Calculated properties

- gaseous BH(AsH3), name: (arsine)hydridoboron: G0W0@ωB97X-D3(BJ)//ωB97X-D3(BJ) (remark: not checked against measurements; a ground state's spin is unsure; a species has a lower, rearranged form) binding energy of occupied level 7 (counted from the highest, with levels of like energy grouped) 14.7 eV, binding energy of occupied level 8 (counted from the highest, with levels of like energy grouped) 15.1 eV, binding energy of occupied level 9 (counted from the highest, with levels of like energy grouped) 16.3 eV, binding energy of occupied level 10 (counted from the highest, with levels of like energy grouped) 22.2 eV
- single interstitial Ir atom in a-CaMgSi2O6, charge state 0, averaged over cells: DD-PBE0 on r2SCAN geometries (remark: not checked against measurements; a learned potential made the glass) barrier to migrate 10 Å from its lowest site 2.59 eV
- NH3 adsorbed on Ir(211) precovered with 1.6 (Cp) per nm², 1.82 nm² cell: r2SCAN+rVV10//rev-vdW-DF2 (remark: the same calculation in rev-vdW-DF2 missed its lab check on clean surfaces; the clean surface's cell may differ in width) change in adsorption energy from the clean surface (positive if weaker) 0.28 eV
- the gas-phase ligand exchange Si(CH2CH3)(CH3)3 + Zn(C2H5)2 → Si(CH2CH3)2(CH3)2 + Zn(C2H5)(CH3): ωB97X-D3(BJ) Si-C distance (new bond in the first product) 1.88 Å, Si-C Mayer bond order (new bond in the first product) 1.07, Hirshfeld charge on the Si in the first product 0.38 e, Zn-C distance (new bond in the second product) 1.94 Å, Zn-C Mayer bond order (new bond in the second product) 1.01, Hirshfeld charge on the Zn in the second product 0.48 e